Computed values

| Compound | Symmetry | Case | Method | Result |
|---|---|---|---|---|
| rhombohedral TlNi2S3 | R-3m, no. 166 | gap: HSE06, wavelength: 589, thickness: 500 | r2SCAN+rVV10 with independent particles and HSE06's gap | polarization anisotropy of the absorption onset 0.00 eV; optical absorption coefficient α at 589 nm 48.06 per μm; photovoltaic efficiency limit for an absorber thickness of 500 nm 29.7 %; ion-clamped dielectric constant within the independent-particle approximation (IPA) 14.28 |
| tetragonal RbInSi2S6 | I4/mcm, no. 140 | gap: HSE06, wavelength: 589, thickness: 500 | r2SCAN+rVV10 with independent particles and HSE06's gap | polarization anisotropy of the absorption onset 0.14 eV; optical absorption coefficient α at 589 nm 0.00 per μm; photovoltaic efficiency limit for an absorber thickness of 500 nm 0.0 %; ion-clamped dielectric constant within the independent-particle approximation (IPA) 4.05; ν_d 23.4 |
| orthorhombic WO2Cl2 | Fmm2, no. 42 | - | r2SCAN+D4 with independent particles and HSE06's gap | polarization anisotropy of the absorption onset 0.23 eV |